Simulation summary

rhombohedral Pd$_{3}$Fe(11$\bar{2}$0) (R$\bar{3}$m, No. 166), thickness t = 6.8 Å | r²SCAN | γ$_{surf}$: 1.81 J/m^2